Calculated properties

hexagonal Ba₃Ta₆Si₄O₂₆ in P-62m | DFT-r2SCAN | heat of formation: -3.23 eV/atom
rhombohedral La₃YTe₆ in R-3c | r2SCAN+D4 | volume: 33.5 Å³/atom
CaH2 in Fm-3m | r2SCAN+rVV10 | heat of formation: -0.66 eV/atom [experimental value: CaH2 (Pnma): formation enthalpy -181.5 kJ/mol, or -0.627 eV/atom (single crystal, 298 K)]
monoclinic NiGaO(PO₄) in C2/c | DFT-HSE06 | calculated minimum direct band gap: 5.18 eV